Calculated properties

DFT-r2SCAN predicts that Li2Ni3RuO8 (R-3) has a formation energy from the elements of -1.37 eV/atom.
DFT-r2SCAN gives Li3PS4 (P-43m) a computed band gap of 3.46 eV.
DFT-r2SCAN gives Li2FeS2 (P21/m) a mass per unit volume of 2.71 g/cm³, an energy above the convex hull of competing phases of 23 meV/atom and a cohesive energy per atom of 3.85 eV/atom.
DFT-PBE predicts that K2MoTe4 (I-42m) has a formation energy from the elements of -0.42 eV/atom.